Crystal & Symmetry & System & Functional & Formation energy [eV atom⁻¹] & measured \\
\hline
BaGe$_2$PN$_5$ & P2$_1$2$_1$2$_1$ & - & r²SCAN+rVV10 & -0.71 & - \\
LiAlW$_2$O$_8$ & Cm & - & r²SCAN+U & -2.48 & - \\
Ti3Nb3W2O16 & C2/m & - & optB86b-vdW & -2.70 & - \\
Pd$_5$TlAs & P4/mmm & - & DFT (r2SCAN) & -0.38 & - \\
beta-germanium nitride & - & - & DFT (r2SCAN) & -0.16 & Ge3N4 (phase not stated): formation enthalpy = -15.1 kcal/mol (298 K) \\
LiCa$_5$Mg$_9$P$_9$S & P3m1 & - & hybrid DFT (HSE06) & -1.15 & - \\
Sc3Se4 & Cmmm & - & DFT (r2SCAN) & -1.96 & - \\
Mg$_3$Al$_4$C$_4$Se & R$\bar{3}$m & - & DFT (r2SCAN) & -0.34 & - \\
LiSrBi & Pnma & - & optB88-vdW & -0.93 & - \\
Dy11Mn12C18 & I-43m & - & DFT (r2SCAN) & -0.40 & - \\
Nb$_2$VO$_3$ & P4/mmm & spin-paired calculation & r²SCAN+U & -2.08 & - \\
W$_6$ReIr & Pm$\bar{3}$ & - & DFT (r2SCAN) & 0.00 & - \\
Li$_2$YCu$_2$Te$_4$ & P$\bar{3}$m1 & - & optB86b-vdW & -0.76 & - \\
Sb$_2$O(SO$_4$)$_2$ & C2/c & - & DFT (r2SCAN) & -1.39 & - \\
Te$_2$O$_5$ (ditellurium pentoxide) & C2/c & - & hybrid DFT (HSE06) & -0.79 & - \\
CaLaFeO$_4$ & Cmc2$_1$ & - & r²SCAN+U & -2.92 & - \\